DFT results

[r2SCAN meta-GGA] Cd2ZrO4(1 0 0) slab [C2/m, No. 12]: ionization potential = 5.97 eV
[r²SCAN+rVV10] La2B4O9(1 0 -1) slab [P-1, No. 2]: ionization potential = 7.12 eV
[r²SCAN+rVV10] ScSb3Te6(0001) slab [R-3m, No. 166]: ionization potential = 5.35 eV
[r2SCAN meta-GGA] Rb2CoF4 [I4/mmm], (001) surface: ionization potential = 2.99 eV
[r²SCAN+rVV10] ordered Mg0.75Zn0.25Te(1 0 2) slab [I-42m, No. 121]: ionization potential = 5.91 eV
[r²SCAN+D4] GeTe (germanium(II) telluride) [Pnma, No. 62], (1 0 0) slab: ionization potential = 4.46 eV
[r2SCAN meta-GGA] La2CdO4 [Fd-3m], (111) surface: ionization potential = 3.90 eV
[r2SCAN meta-GGA] Ca5Si2N6(1 1 -2) slab [C2/m, No. 12]: ionization potential = 2.79 eV
[r2SCAN meta-GGA] NaMgBO3(0 1 1) slab [C2/c, No. 15]: ionization potential = 4.72 eV
[r2SCAN meta-GGA] Ba3In2O5F2(0 0 1) slab [I4/mmm, No. 139]: ionization potential = 3.46 eV
[r2SCAN meta-GGA] CaFeO2 [P-421m], (101) surface: ionization potential = 4.08 eV
[r²SCAN+rVV10] Y2Te2Se [P-3m1], (0001) surface: ionization potential = 6.15 eV
[r2SCAN meta-GGA] MgGa2GeN4(1 0 2) slab [I-42m, No. 121]: ionization potential = 5.26 eV
[r²SCAN+rVV10] Cu2GeTe2Se(1 0 0) slab [Cmc21, No. 36]: ionization potential = 4.60 eV
[r2SCAN meta-GGA] BaCd2O3(0 1 0) slab [Immm, No. 71]: ionization potential = 4.55 eV
[r²SCAN+rVV10] suredaite (PbSnS3), (0 0 1) slab: ionization potential = 5.71 eV
[r2SCAN meta-GGA] CuIn2AsS2 [I-4m2], (001) surface: ionization potential = 5.27 eV
[r²SCAN+rVV10] SrZr(BO3)2(01-12) slab [R-3, No. 148]: ionization potential = 7.54 eV
[r2SCAN meta-GGA] TlTaTeO6(0001) slab [P312, No. 149]: ionization potential = 6.27 eV
[r²SCAN+U] Na3Cu2FeO6(1 1 -2) slab [C2/m, No. 12]: ionization potential = 4.74 eV
[r2SCAN meta-GGA] CaMnSb2(1 0 2) slab [P4/nmm, No. 129]: ionization potential = 3.88 eV
[r²SCAN+U+rVV10] Hg3TiS2F6(01-11) slab [P-3m1, No. 164]: ionization potential = 6.97 eV
[r2SCAN meta-GGA] BaO2 [Pa-3], (110) surface: ionization potential = 2.66 eV
[r2SCAN meta-GGA] Sr2OSe(0 0 1) slab [Pmmn, No. 59]: ionization potential = 4.27 eV